Computed values

Within r²SCAN, BaZn<sub>4</sub>Ga<sub>2</sub> (space group No. 65) is found to have a principal EFG component V<sub>zz</sub> at the Ba site of 1.78 ×10²¹ V/m², an asymmetry parameter η of the Ba EFG tensor of 0.95, an abs(C<sub>Q</sub>) for Ba of 10.1 MHz, a highest zero-field quadrupole resonance frequency of the Ba nuclei of 5.79 MHz, a principal EFG component V<sub>zz</sub> at the Ga site of 4.06 ×10²¹ V/m² and an asymmetry parameter η of the Ga EFG tensor of 0.13.
K<sub>2</sub>(O<sub>2</sub>)Cl<sub>2</sub> (space group No. 164) was studied in r²SCAN+rVV10, where its energy above the convex hull equals 52 meV atom⁻¹, its E<sub>coh</sub> equals 3.19 eV per atom and its mass per unit volume equals 1.93 g cm⁻³.
V<sub>2</sub>CrGa (space group No. 40) was studied in r²SCAN, where its abs(C<sub>Q</sub>) for Ga equals 6.45 MHz and its highest zero-field quadrupole resonance frequency of the Ga nuclei equals 3.63 MHz.
Fr<sub>5</sub>RbF<sub>6</sub> (space group No. 12) was studied in r²SCAN shifted to the HSE06 gap, where its threshold energy for direct absorption of 1 per micrometer equals 6.78 eV, its calculated offset of the absorption onset above the band gap equals 0.45 eV, its threshold energy for direct absorption of 10 per micrometer equals 7.84 eV, its α<sub>dir</sub>(589 nm) equals 0.00 per μm and its ideal solar cell efficiency η (thickness L = 0.5 μm, direct absorption) equals 0.0 %.